Simulation summary

Within HSE06 on r²SCAN geometries, an O atom (neighbours Zn at 2.05 Å (which has 4 O), In at 2.15 Å (6 O), In at 2.20 Å (5 O), In at 2.31 Å (5 O); 3.27 Å from the defect) at an O vacancy holding one H (charge 0; as H on metal; the missing O was bonded to 1 In, 1 Ga and 2 Zn; nearest metals Ga at 1.6 Å, In at 2.0 Å, Zn at 2.6 Å, Zn at 2.7 Å and Zn at 2.7 Å) in amorphous In-Ga-Zn oxide (In:Ga:Zn = 5:1:6) (remark: a learned potential made the glass; it may ionize in a larger cell; this form is never the stable one in HSE06) is found to have a local s spin magnetization inside the PAW sphere of 0.007 electrons and a spin-up minus spin-down p occupancy of the atom's PAW sphere of 0.051 electrons. Hf₀.₅Zr₀.₅O₂ with the monoclinic P21/c structure and dual cation substitution by Si (3.12%) and Ce (3.12%) (stress-free, one quasi-random Hf15Zr15SiCeO64 cell) was studied in DFT-PBEsol (remark: not checked against measurements), where its average ion-clamped dielectric constant ε∞ equals 5.13. Within LAK on r²SCAN geometries, an O atom (bonded to 3 Ga; 3.78 Å from the defect) at an O vacancy (charge +2; the missing O was bonded to 1 In and 2 Ga; nearest metals Ga at 2.4 Å, In at 2.5 Å, Ga at 2.5 Å, In at 3.1 Å and Ga at 3.6 Å) in a-In-Ga-O (cation ratio In:Ga = 1:2) (remark: such values missed their lab check; a learned potential made the glass; includes a lasting rearrangement of the glass) is found to have a ¹⁷O QCC (C_Q) of 6.45 MHz. Within r²SCAN+rVV10 with HSE06 band edges, the Er_Mo defect in 2H-molybdenum diselenide (No. 194) (remark: this method missed its lab check) is found to have a most positive stable charge of 0.00 e. Within rev-vdW-DF2, the band of the antisymmetric Hf-O stretch of O bonded to three Hf (the 2nd highest in wavenumber of 3 such; one mode per cell) at the reacting site after the step O-H* + O-HfCl3* → (O)2HfCl2* + HCl (earlier: HfCl4 binds at O-H and loses Cl as HCl; one surface proton had also moved) on hydroxylated monoclinic HfO₂(001) slab carrying 7.6 bridging OH groups per square nanometer (1.1 nm² cell) (remark: not checked against measurements; the product may have lower forms) is found to have a per-cell infrared absorption intensity for light polarized normal to the surface of 0.6 km/mol. Within HISS, interstitial hydrogen near the Si₂N₂O/Si(001) heterointerface (4.5 Å into the amorphous Si2N2O from interface 2, bonded to 1 N at charge +1, bonded to 1 N at charge -1, Fermi level at the VBM of Si, against H2 molecules) (remark: one site in one model; its rebonding leaves an atom further out short of a bond; the H stays a proton, with its electrons on the stack's own atoms; its depth differs with its charge; not checked against measurements) is found to have a ΔHf (q = -1) of 2.26 eV. Mo_Si at the coincidence interface of tetragonal MoSi₂(110) with α-quartz SiO₂(0001) terminated by O (substituting on the most compressed Si site, one antisite atom per 1.59 nm², matched at 9:7 surface cells, rotated by 19°, SiO2 strained by 4.4% and 4%) was studied in DFT-r2SCAN (remark: not checked against measurements; an idealized interface, with no sites tried inside the SiO2; the partner has distorted), where its solute segregation energy, referenced to a substitutional site in bulk MoSi₂ (negative values favour segregation) equals -1.25 eV. an intermediate complex in the ligand exchange CuCl + Ga(CH₃)₃ → Cu(CH₃) + Ga(CH₃)₂Cl in the gas phase (singlet, with both the old and the new bonds) was studied in PW6B95-D3(BJ)//ωB97X-D3(BJ) (remark: not checked against measurements), where its ΔH(298 K) relative to separated reactants equals -129.5 kJ/mol. The recoil ejection of ZnF from the surface of reconstructed OH-terminated amorphous InGaZnO₄ after addition of HF at 5.2 per nm² (kick along the outward normal to the group ZnF as a whole with ligands that it shared with its neighbours, which has 3 Zn-O, 1 Zn-F and 1 F-Zn bonds to the surface and whose Zn lies 3.80 Å below the highest atom, 1.16 nm² cell at 0 K, one trajectory after a recoil of 10.98 eV, the departing fragment being the kicked atoms with any ligands that hung on them, less any that have broken away) was studied in r²SCAN molecular dynamics (remark: may be off, as the trajectory didn't conserve energy well; a learned potential made the glass), where its m_sph of the departing fragment at t = 10.3 fs equals 0.00 Bohr magnetons, its m_sph of the departing fragment at t = 22.3 fs equals 0.00 Bohr magnetons, its m_sph of the departing fragment at t = 34.3 fs equals 0.00 Bohr magnetons, its m_sph of the departing fragment at t = 48.05 fs equals 0.00 Bohr magnetons, its m_sph of the departing fragment at t = 64.29 fs equals 0.00 Bohr magnetons and its m_sph of the departing fragment at t = 80.79 fs equals 0.00 Bohr magnetons. The ligand transfer F* + HCOOH → HCOO* + HF, which hands HCOO to a top Al atom (originally bonded to 2 O and 2 F) on fluorinated α-Al₂O₃ (0001) surface with an F coverage of 10.2 nm⁻² (1.37 nm² cell) was studied in transition-state theory on HSE06-D3(BJ)//r²SCAN+rVV10 (remark: r2SCAN+rVV10 missed its lab check on barriers; a lower path may exist; the starting site has a lower form), where its log10 k (k in s⁻¹) at 150 °C, starting from the adsorbed state equals -1.1, its log10 k (k in s⁻¹) at 250 °C, starting from the adsorbed state equals 1.7 and its log10 k (k in s⁻¹) at 350 °C, starting from the adsorbed state equals 3.5. The W_Ga defect in monoclinic gallium oxide (charge 0, spin 3/2, on the Ga site with 6 O at a mean 2.00 Å, about Cs symmetry, nucleus: Ga with 6 O at 1.92 to 2.08 Å, 3.1 Å from the atom with the most spin, mean of 2 alike) was studied in r²SCAN on HSE06 geometries, where its ⁶⁹Ga nuclear quadrupole coupling eQV_zz/h equals -7.41 MHz and its spin density integrated over the atom's Voronoi cell equals 0.015 electrons. Within r²SCAN+rVV10, the reaction O-InEt2* + NH3 → O-InEt(NH2)* + C2H6 (co-reactant's ligand exchange; following O-H* + InEt3 → O-InEt2* + C2H6; the grafted In is bonded to one O and one OH of the surface) on α-cristobalite SiO2(101) with 4.9 single silanols per nm² (1.63 nm² cell) (remark: this method missed its lab check on barriers; a lower path may exist) is found to have an E_act (adsorbed reactants → TS) of 1.08 eV, a ΔE‡ relative to separated reactants of 0.28 eV and a reverse barrier height measured from the adsorbed product state of 1.19 eV. NH₃-mediated aqueous Si–O bond hydrolysis in the Si(NH₂)₂(OH)-OSiH₃ cluster model of SiO_xN_y (3 further explicit waters, etchant at 1 mol/L, associative path) was studied in ωB97M-V/C-PCM//B3LYP-D4 (remark: this method missed its lab check; probably overstates the barrier, as another protonated group would leave first), where its effective activation Gibbs energy at 25 °C (maximum rise above the lowest preceding minimum, reactants included) equals 72.7 kJ/mol and its log10 k (Eyring, per bond, k in s⁻¹, 25 °C, 1 M etchant) equals 0.0. The reaction N-WCl4* + N2H4 → N-WCl3(NHNH2)* + HCl (co-reactant's ligand exchange; following N-H* + WCl5 → N-WCl4* + HCl; the grafted W is bonded to one N of the surface; one surface proton has also moved) on β-Si₃N₄(0001) surface with 6.0 NH₂/nm² and 6.0 NH/nm² (1.50 nm² cell) was studied in rev-vdW-DF2//r²SCAN+rVV10 (remark: r2SCAN+rVV10 missed its lab check on barriers; a lower path may exist), where its barrier height referenced to the adsorbed state equals 1.14 eV, its apparent activation energy (TS relative to the separated reactants) equals 0.16 eV, its reverse activation energy from an intermediate equals 0.93 eV and its maximum uphill energy along the full pathway through desorption, from any state to any later one equals 1.54 eV. The Al_Y–Oᵢ center in cubic yttrium oxide (charge +1, spin 1/2, on the Y site with 6 O at a mean 2.28 Å, about C1 symmetry) was studied in DD-PBE0 on HSE06 geometries (remark: this charge is never the stable one), where its net spin magnetization summed over all Al sites equals 0.00 electrons, its net spin magnetization summed over all O sites equals 1.03 electrons and its net spin magnetization summed over all Y sites equals -0.03 electrons. Within binary-encounter-Bethe (BEB) theory on G0W0 levels//ωB97X-D3(BJ), gaseous [TaCl5]2 (name: tantalum pentachloride dimer) (remark: not checked against measurements) is found to have a total ionisation cross section σ_ion for 100 eV electrons of 40.4 Å², a total ionisation cross section σ_ion for 200 eV electrons of 31.2 Å², a total ionisation cross section σ_ion for 500 eV electrons of 17.9 Å² and a total ionisation cross section σ_ion for 1000 eV electrons of 10.7 Å². An ordered monolayer of the carboxylic acid C12H25NO2 (R-COOH → RCOO* + ½ H2, R = 11-aminoundecyl) on pristine Au(111) (5.49 molecules per nm², 2 per cell) was studied in optB88-vdW on rev-vdW-DF2 geometries (remark: this kind of calculation missed its lab check; such changes were mostly too negative; noisy by about 0.05 eV; without the herringbone reconstruction), where its ΔWF upon coating equals -1.45 eV. Within r²SCAN-D4//ωB97X-D3(BJ), the protonolysis reaction SiCl(NH₂)₃(g) + NH₃(g) → Si(NH₂)₄(g) + HCl(g) (remark: the same calculation in ωB97M-V missed its lab check on activation energies) is found to have a singlet TS enthalpy at 298 K with respect to the isolated reactants (step 2 of 2) of -12.6 kJ/mol. An ordered monolayer of C6H6O (R-OH → RO* + ½ H2, R = phenyl) on pristine Cu(100) was studied in r²SCAN+rVV10 on rev-vdW-DF2 geometries (remark: this kind of calculation missed its lab check), where its packing density with the lowest energy per molecule among 3.94, 4.51 and 5.26 equals 3.94 molecules/nm². Within rev-vdW-DF2, the reaction Ru(CH2CHCHCH2)(PhEt)* → Ru(PhEt)* + CH2CHCHCH2* on Ru(10-15) precovered with 11.8 H per nm² (1.69 nm² cell, PhEt: ethylbenzene) (remark: this method missed its lab check on clean surfaces' barriers) is found to have a saddle-point energy with respect to the gaseous reactant of -2.59 eV. Within r²SCAN+rVV10 on r²SCAN geometries, cleavage through a sheet of C on Si sites in the (001) plane of MoSi2 (I4/mmm) (C11b structure, 2.44 C per nm² or 1 per 4 primitive cells of the plane, neutral cell, cut between atomic planes 1.33 Å apart, with Si outermost on both sides) (remark: not checked against measurements) is found to have a change in unrelaxed cleavage energy per C atom with respect to the pristine crystal of -1.94 eV, a maximum traction under rigid separation (estimated at the r2SCAN peak-traction opening) of 32.1 GPa and a relative change in cohesive strength vs. the pure crystal (estimated at the r2SCAN peak-stress separation) of -11.6 %. Within dielectric-dependent r²SCAN hybrid on r²SCAN geometries, substitutional S on the C site at a pure-edge threading dislocation (b = a) in silicon carbide (No. 186) (4H polytype, Burgers vector 1/3⟨11-20⟩, line along [0001], glide plane (1-100), lowest core structure found, one defect per 10.1 Å of line) (remark: the same calculation in r2SCAN missed its lab check in Si; may not be converged with the cell's size; a better reconstructed core would probably bind less) is found to have a defect–dislocation binding energy at midgap EF, q = 0 at the core and q = +2 in the bulk, positive for attraction of 4.38 eV. the reaction CH3CHCCHCCHCH* → CH3CCCHCCHCH* + H* on Co/Si-terminated CoSi2(110) was studied in r²SCAN+rVV10//rev-vdW-DF2 (remark: the same calculation in rev-vdW-DF2 missed its lab check), where its ETS − EIS, with the adsorbed reactant as initial state equals 1.15 eV. The (110) surface plane of ruthenium dioxide (No. 136) (rutile-type structure, 15.8 Å slab, relaxed in the 1×1 cell, cut between atomic planes 0.70 Å apart, with O outermost on both sides, for the outermost O atom) was studied in DFT-r2SCAN, where its outward relaxation relative to the bulk-terminated position equals -0.06 angstrom, its displacement parallel to the surface from the ideal bulk site equals 0.00 angstrom, its partial charge from Bader analysis equals -0.78 e and its shortest O-Ru interatomic distance equals 1.889 angstrom. Y_Mo with an adjacent Te vacancy in freestanding single-layer 2H-MoTe₂ was studied in dielectric-dependent range-separated hybrid r²SCAN, where its stable charge state, max. equals 1 e and its smallest stable q (signed) equals -2 e. Within DD-PBE0 on HSE06 geometries, Au on Si's site next to In on Si's site in diamond cubic Si (Fd-3m) (charge +1, spin 1/2, about Cs symmetry, nucleus: Si with 4 Si at 2.33 to 2.36 Å, 6.19 Å from the atom with the most spin, mean of 2 alike) is found to have a spin density integrated over the atom's Voronoi cell of 0.025 electrons. An ordered monolayer of the carboxylic acid C12H24O3 (R-COOH → RCOO* + H*, R = 11-hydroxyundecyl, H* on a surface anion) on bare rutile TiO₂(110) was studied in r²SCAN+rVV10 on rev-vdW-DF2 geometries (remark: not checked against measurements; sensitive to the slab's thickness; a small difference, which magnifies errors; at one density or more, not every molecule is bonded to the surface; at one density or more, protons moved, so the layer isn't quite the equation's product), where its ΔE_rxn per additional molecule for a coverage change from 3.49 to 5.23 nm⁻² (exothermic if negative) equals -1.9 eV. Within PBEsol ΔSCF on r²SCAN+rVV10 geometries, a surface Ti atom (bonded to 3 N, and to 2 F of the adsorbate; 1.0 Å above the adsorbate-free surface's top heavy atom) beside reacted ClF3 (split into ClF2 (on Ti) and F (on Ti)) on TiN(111), with a full layer of NH in the places of the next N (coverage 1.08 per nm²) (remark: its lab check passed, but had no case like this; an idealized termination; other products may be lower) is found to have a Ti 2p3/2 relative binding energy (substrate line set to zero) of 1.19 eV. The B_Ga–Fe_Ga center in wurtzite gallium nitride (No. 186) (charge +1, spin 3, about C1 symmetry, nucleus: Ga with 4 N at 1.93 to 1.95 Å, 3.16 Å from the atom with the most spin) was studied in DD-PBE0 on HSE06 geometries (remark: a state with opposed spins is lower; not HSE06's ground state; the isotropic part lacks core polarization), where its A_iso(⁶⁹Ga) equals -9.94 MHz and its axial hyperfine coupling constant b of ⁶⁹Ga (with A∥ = a + 2b) equals 0.91 MHz. Within r²SCAN+rVV10, P42/nmc tetragonal Hf₀.₅Zr₀.₅O₂ containing 6.25% calcium and 12.5% tantalum on the metal sites (stress-free, one quasi-random Hf13Zr13Ta4Ca2O64 cell) (remark: not checked against measurements; the tetragonal cell is distorted, and is tetragonal only on average) is found to have an average ion-clamped dielectric constant ε∞ of 4.84. Within DFT-r2SCAN, the Oᵢ defect in HZO (No. 7) (polar orthorhombic phase, Hf and Zr in alternate (001) planes, charge -2, C1 symmetry) is found to have an interatomic distance d_O–Zr from the defect O, averaged over 2 adjacent Zr atoms of 2.092 angstrom and a total magnetic moment (spin contribution) of 0 Bohr magnetons. Within HSE06 on r²SCAN geometries, a Ga atom (bonded to 4 O; 3.44 Å from the defect) at an O vacancy holding one H (charge -1; as H on metal; the missing O was bonded to 2 In, 1 Ga and 1 Zn; nearest metals Ga at 2.1 Å, In at 2.2 Å, Zn at 2.2 Å, In at 2.4 Å and Zn at 3.2 Å) in non-crystalline In–Ga–Zn oxide with [In]:[Ga]:[Zn] = 1:3:2 (remark: such values missed their lab check; a learned potential made the glass; it may ionize in a larger cell; metals trap two of the electrons, and in HSE06 such forms are almost never as stable as charge +1) is found to have a ⁷¹Ga C_Q of 14.9 MHz.